Calculated properties

crystal	case	method	remark	E_ads of the molecule (negative = bound) [eV]
methylated a-SiO2 (SiOCH model) with 2.8 Si-CH3 and 1.4 OH per nm²	dicarbonyl(methylcyclopentadienyl)(nitrosyl)molybdenum adsorbed, slab cell with a surface area of 1.45 nm²	optB88-vdW//r2SCAN+rVV10	not checked against measurements; one patch of a glass that a learned potential made; the slab may have a lower form	-1.03